Calculated properties

Within r2SCAN-L, Zr3NbTi2Ge4 in Amm2 (-0.8% biaxial strain in the (100) plane) is found to have a density of electronic states g(E) within roughly 0.2 eV on either side of the Fermi level of 0.823 states/eV per atom. Within r2SCAN, V₆WFe in Amm2 (+0.5% (001) biaxial strain) is found to have a density of electronic states g(E) within roughly 0.2 eV on either side of the Fermi level of 1.042 states/eV per atom, a strain energy per atom of 0.401 meV per atom and an average of the two in-plane principal stresses (tension taken as positive) of 1.254 GPa.